With TPSS, we obtain for VTiHfWO8 [P2, #3] (remark: doubtful: it includes the strain energy of another functional's geometry) an energy of mixing from WTi2VO8 and WHf2VO8 in the C222 structure of 4.202 meV/atom.